DFT results

PET-OMat-S (machine-learned potential) run on trigonal Al3 Pd1 Sc3 Si2 (P31m), As incorporated on the Si sublattice (As_Si), 1 in 6 finished: substitution energy = -0.22 eV
PBEsol run on tetragonal Co2 Hf1 Si2 (I4/mmm), Ge incorporated on the Co sublattice (Ge_Co), 1 in 10 finished: substitution energy = 2.51 eV
MACE-MPA-0 (machine-learned potential) run on MgBeCd2Te4 (P1), P substituting for Te (site 1 of 4), 1 in 16 finished: substitution energy = 0.77 eV
BEEF-vdW run on hexagonal Fr1 Sc1 Se2 (P6_3/mmc), Ra incorporated on the Fr sublattice (Ra_Fr), 1 in 8 (remark: doubtful: it includes the strain energy of another functional's geometry) finished: substitution energy = -0.16 eV
r²SCAN run on triclinic Ge2 Si3 Sn2 (P1), As incorporated on the Si sublattice (As_Si) (site 5 of 6), 1 in 12 (remark: doubtful) finished: substitution energy = 0.29 eV
BEEF-vdW run on orthorhombic Al6 Fe1 (Cmcm), Zn incorporated on the Al sublattice (Zn_Al) (site 2 of 3), 1 in 24 (remark: doubtful: it includes the strain energy of another functional's geometry) finished: substitution energy = 0.03 eV
HSE06 run on post-perovskite CaIrO3, S incorporated on the O sublattice (S_O) (4-fold site), 1 in 18 finished: substitution energy = 2.98 eV
HSE06 run on rhombohedral Sb2 Sn1 Te4 (R-3m), Cu incorporated on the Sn sublattice (Cu_Sn), 1 in 4 (remark: doubtful: it includes the strain energy of another functional's geometry) finished: substitution energy = 0.81 eV
r²SCAN+SOC run on gamma-Nb4N3 (I4/mmm), Al incorporated on the Nb sublattice (Al_Nb) (5-fold site), 1 in 20 (remark: doubtful: it includes the strain energy of another functional's geometry) finished: substitution energy = 0.78 eV
PBEsol run on tetragonal La1 Mg2 Pd2 (I4/mmm), Gd incorporated on the La sublattice (Gd_La), 1 in 5 finished: substitution energy = 0.12 eV
PET-OMAD-S+D3(BJ) (machine-learned potential) run on orthorhombic Sb2S3, Na incorporated on the Sb sublattice (Na_Sb) (3-fold site), 1 in 16 finished: substitution energy = -0.69 eV
PET-OMat-S (machine-learned potential) run on monoclinic Au7 Mn1 (C2/m), Mo incorporated on the Mn sublattice (Mo_Mn), 1 in 4 finished: substitution energy = 1.71 eV
HSE06 run on tetragonal Cr1 Mn3 V4 (P4/mmm), W incorporated on the Cr sublattice (W_Cr), 1 in 4 finished: substitution energy = -0.27 eV
HSE06 run on triclinic C3 Cu2 S3 (P-1), Ag incorporated on the Cu sublattice (Ag_Cu) (site 3 of 3), 1 in 8 (remark: doubtful: it includes the strain energy of another functional's geometry) finished: substitution energy = 0.29 eV
r²SCAN run on YbAl2 (Fd-3m), Cd substituting for Al, 1 in 16 (remark: doubtful) finished: substitution energy = 0.51 eV
r²SCAN+rVV10 run on rhombohedral Al2 C3 W5 (R-3m), Re incorporated on the W sublattice (Re_W) (site 3 of 3), 1 in 20 (remark: doubtful: the cells may differ in a second way, such as a distortion that only some of them made, so their differences needn't come from the stated change) finished: substitution energy = -0.06 eV
PET-OMAD-S (machine-learned potential) run on hexagonal Au2 Nb1 (P6/mmm), Zn incorporated on the Au sublattice (Zn_Au), 1 in 18 finished: substitution energy = -0.11 eV
PBEsol run on tetragonal Ag1 Al1 In4 Te8 (P-42m), Sb incorporated on the Te sublattice (Sb_Te) (next to 1 Ag and 2 In), 1 in 16 finished: substitution energy = 0.94 eV
PBEsol run on SrLaCu2As2 (P-3m1), Sc substituting for Sr, 1 in 4 finished: substitution energy = 0.92 eV
PBEsol run on hexagonal La2O3, Si incorporated on the O sublattice (Si_O) (6-fold site), 1 in 18 finished: substitution energy = 8.52 eV
rev-vdW-DF2 run on trigonal Pt3 S2 Se2 Te2 (P3m1), As incorporated on the Se sublattice (As_Se) (site 1 of 2), 1 in 8 finished: substitution energy = 0.18 eV
r²SCAN run on pyrochlore Y2V2O7, Fe incorporated on the vanadium sublattice (Fe_V), 1 in 8 finished: substitution energy = 3.10 eV
r²SCAN run on orthorhombic Mo13 Ti3 (Amm2), Nb incorporated on the Mo sublattice (Nb_Mo) (site 6 of 7), 1 in 26 finished: substitution energy = 0.02 eV
HSE06 run on Rh4CuZnGa2 (P4/mmm), Sn substituting for Ga (site 2 of 2), 1 in 8 (remark: doubtful: it includes the strain energy of another functional's geometry) finished: substitution energy = 0.13 eV